Compound	Symmetry	Functional	Result
KZn4P3	R-3m	r²SCAN	heat of formation -0.41 eV/atom
Ta2Mo	I4/mmm, #139	r²SCAN	compression modulus 224 GPa